First-principles data

## bare α-Al2O3(0001), ordered monolayer of the thiol C11H25NS (R-SH → RS* + H*, R = 11-aminoundecyl, H* on a surface anion), 3.41 molecules per nm², 2 per cell
r2SCAN+rVV10 on rev-vdW-DF2 geometries results
remark: this kind of calculation missed its lab check; such changes were mostly too negative
coating-induced work function change Δφ from the vacuum level shift under flat-band conditions: 1.44 eV

## pristine m-HfO2(001), ordered monolayer of the amine C6H7N (R-NH2 → RNH2*, R = phenyl), 2.53 molecules per nm², 2 per cell
optB88-vdW on rev-vdW-DF2 geometries results
remark: this kind of calculation missed its lab check; such changes were mostly too negative; includes a rearrangement of the surface
coating-induced work function change Δφ from the vacuum level shift under flat-band conditions: -1.51 eV